Computed values

Calculations on Ti2Ni-type Hf₂Co with r2SCAN meta-GGA yield a mean Bader basin volume (Hf) of 16.6 Å³ and a mean Bader basin volume (Co) of 20.3 Å³.

With r2SCAN meta-GGA, we obtain for 9R lithium (space group R-3m) a mean Bader basin volume (Li) of 5.0 Å³.

Calculations on Yb3Pt2Ga9 (space group Immm) with r2SCAN meta-GGA yield a mean Bader basin volume (Yb) of 15.8 Å³, a mean Bader basin volume (Pt) of 22.9 Å³ and a mean Bader basin volume (Ga) of 17.5 Å³.

Calculations on BaPdGe2 (space group R-3m) with r2SCAN meta-GGA yield a mean Bader basin volume (Ba) of 27.9 Å³, a mean Bader basin volume (Pd) of 22.4 Å³ and a mean Bader basin volume (Ge) of 22.6 Å³.

Calculations on Ba4Cu3Ag (space group Pmm2) with r2SCAN meta-GGA yield a mean Bader basin volume (Ba) of 36.2 Å³, a mean Bader basin volume (Cu) of 32.0 Å³ and a mean Bader basin volume (Ag) of 36.8 Å³.

Calculations on Y4SbTe3 (space group Pm-3m) with r²SCAN+rVV10 yield a mean Bader basin volume (Y) of 17.1 Å³, a mean Bader basin volume (Sb) of 42.4 Å³ and a mean Bader basin volume (Te) of 40.4 Å³.

Calculations on B3 Mo1 Ni1 W2 (space group Cmcm) with r2SCAN meta-GGA yield a mean Bader basin volume (W) of 12.9 Å³, a mean Bader basin volume (Mo) of 12.0 Å³, a mean Bader basin volume (Ni) of 9.9 Å³ and a mean Bader basin volume (B) of 8.0 Å³.

With r²SCAN+U, we obtain for Am1 O6 Ra2 W1 (space group Fm-3m) a mean Bader basin volume (Ra) of 26.2 Å³, a mean Bader basin volume (Am) of 17.6 Å³, a mean Bader basin volume (W) of 9.1 Å³ and a mean Bader basin volume (O) of 13.7 Å³.

Calculations on Ta2SnB (space group P63/mmc) with r2SCAN meta-GGA yield a mean Bader basin volume (Ta) of 14.5 Å³, a mean Bader basin volume (Sn) of 23.5 Å³ and a mean Bader basin volume (B) of 12.1 Å³.

Calculations on Ca1 La4 Sb5 (space group Immm) with r²SCAN+rVV10 yield a mean Bader basin volume (Ca) of 15.5 Å³, a mean Bader basin volume (La) of 24.4 Å³ and a mean Bader basin volume (Sb) of 46.2 Å³.

Calculations on HgOsCl6 (space group C2/c) with r²SCAN+rVV10 yield a mean Bader basin volume (Hg) of 23.4 Å³, a mean Bader basin volume (Os) of 13.5 Å³ and a mean Bader basin volume (Cl) of 28.0 Å³.

With r²SCAN+rVV10, we obtain for Fr1 K1 Se5 (space group Cm) a mean Bader basin volume (Fr) of 41.2 Å³, a mean Bader basin volume (K) of 22.3 Å³ and a mean Bader basin volume (Se) of 32.4 Å³.